{"formula": "amorphous SiO₂ surface with OH at an areal density of 4.1 nm⁻²", "case": "Si atom (in a molecule with no bond to the surface; bonded to O and 3 C) of intact adsorbed SiMe3(OEt), coverage 0.69 per nm²", "xc": "PBEsol ΔSCF on r2SCAN+rVV10 geometries", "remark": "not checked against measurements; one small patch, and a learned potential made the glass; the surface is metastable, as it has a lower form", "core-level Si 2p3/2 binding-energy shift (relative to Si bonded to O and 3 C in gaseous SiMe3(OEt)) [eV]": -0.19}
{"formula": "Al₂O₃(0001) (α phase, clean surface)", "case": "Si atom (in I3Si; bonded to 3 I, and to O of the surface) of reacted SiI4 (split into I3Si (on Al and O) and I (on Al)), coverage 0.73 per nm²", "xc": "HSE06 ΔSCF on r2SCAN+rVV10 geometries", "remark": "not checked against measurements; other products may be lower", "silicon 2p3/2 core-electron binding energy shift (ΔCEBE) from Si bonded to 4 I in gaseous SiI₄ [eV]": -0.90}